Calculated properties

Calculations on CaLi<sub>2</sub>Br<sub>4</sub> (space group No. 12) with r²SCAN + spin-orbit coupling yield a spin-orbit-induced spin splitting in the valence band of 0.00 meV, a linear spin-splitting coefficient for holes of 0.00 eV Å, a SOC-induced conduction-band spin splitting of 0.00 meV and a linear spin-splitting coefficient of the conduction band of 0.00 eV Å. With r²SCAN + spin-orbit coupling, we obtain for TiBi<sub>3</sub>Ag<sub>3</sub>Se<sub>8</sub> (space group No. 166) a spin-orbit-induced spin splitting in the valence band of 0.00 meV, a linear spin-splitting coefficient for holes of 0.00 eV Å, a SOC-induced conduction-band spin splitting of 0.00 meV and a linear spin-splitting coefficient of the conduction band of 0.00 eV Å. Calculations on tetragonal LiBO<sub>2</sub> with r²SCAN + spin-orbit coupling yield a spin-orbit-induced spin splitting in the valence band of 0.00 meV and a SOC-induced conduction-band spin splitting of 0.00 meV. With r²SCAN + spin-orbit coupling, we obtain for La2TiP2N6 (space group R-3m) a spin-orbit-induced spin splitting in the valence band of 0.00 meV, a linear spin-splitting coefficient for holes of 0.00 eV Å, a SOC-induced conduction-band spin splitting of 0.00 meV and a linear spin-splitting coefficient of the conduction band of 0.00 eV Å.